| Crystal | Symmetry | Theory | NN Pd–O separation [Å] | NN Mg–O separation [Å] | NN Rb–O separation [Å] |
|---|---|---|---|---|---|
| monoclinic Pd2MgRb2O6 | C2/m | r2SCAN | 2.03 | 2.09 | 2.80 |